hydroxylated α-cristobalite SiO2(101) (single silanols, 4.9 OH/nm²), C atom (in C8H21HfN2; bonded to 2 H, N and C; C-N 1.45 Å, C-C 1.53 Å) of the adsorbed product of the step O-Hf(NEt2)3* → O-HfH(NEt2)2* + EtN=CHMe (earlier: Hf(NEt2)4 binds at O-H and loses NEt2 as HNEt2), adsorbate coverage of 0.61 per nm² / r²SCAN ΔSCF on r²SCAN+rVV10 geometries (remark: its lab check passed, but had no case like this; the product may have lower forms) / binding energy Eb of the carbon 1s level with respect to the vacuum level of the surface without adsorbates (calibrated to one measured line): 291.21 eV